Computed values

orthorhombic Ca3TaN3 (calcium tantalum nitride) (#63), (001) surface plane, 12.7 Å film by vdW-DF-cx → conduction band minimum below the vacuum level 2.9 eV
tetragonal AgCl (silver(I) chloride) (#136), (100) surface plane, 10.6 Å film by DFT (LDA) → conduction band minimum below the vacuum level 5.2 eV [measured: AgCl (Fm-3m): electron affinity = 3 eV]
monoclinic MgCdSeTe (#9), (010) surface plane, 17.6 Å film by DFT-r2SCAN → conduction band minimum below the vacuum level 3.8 eV
orthorhombic Cu2GeSe2Te (#44), (100) surface plane, 8.1 Å film by SCAN+rVV10 → conduction band minimum below the vacuum level 4.9 eV
rhombohedral ordered BaS0.25Se0.75 (#166), (11-20) surface plane, 6.9 Å film by DFT-r2SCAN → conduction band minimum below the vacuum level 2.2 eV
rhombohedral CdCl2 (cadmium(II) chloride) (#166), 2D sheet, 1 layer by DFT (LDA) → conduction band minimum below the vacuum level 4.4 eV
monoclinic MgY2F8 (magnesium yttrium fluoride) (#12), (110) surface plane, 11.0 Å film by DFT-HSE06 → conduction band minimum below the vacuum level 1.2 eV
Ge3C (R-3m), (11-20) surface, 3.6 Å film by DFT-r2SCAN → conduction band minimum below the vacuum level 4.4 eV
orthorhombic CsAgCl2, (001) surface plane, 11.1 Å film by DFT (LDA) → conduction band minimum below the vacuum level 3.2 eV
HfZrS2Se2 (Pm), sheet, 1 layer by HISS (remark: doubtful) → conduction band minimum below the vacuum level 4.9 eV
ordered Hf0.6Zr0.4Se2, Sn atom occupying a Zr lattice site (Sn_Zr) in a sheet, 1 in 4 by mBEEF → conduction band minimum below the vacuum level 5.7 eV
orthorhombic Ca2PtO4 (calcium platinum oxide) (#55), (100) surface plane, 8.6 Å film by DFT-PBEsol → conduction band minimum below the vacuum level 3.8 eV
monoclinic WMoSSe3 (#11), 2D sheet, 4 layers by DFT (LDA) → conduction band minimum below the vacuum level 4.1 eV
KLiZnTe2 (I-4m2), (100) surface, 17.3 Å film by DFT-PBEsol → conduction band minimum below the vacuum level 3.1 eV
orthorhombic AlSiP3 (#62), (001) surface plane, 9.1 Å film by HSE12s → conduction band minimum below the vacuum level 4.8 eV
trigonal Cd6S2Se3Te (#157), (10-10) surface plane, 12.9 Å film by DFT-PBEsol → conduction band minimum below the vacuum level 4.4 eV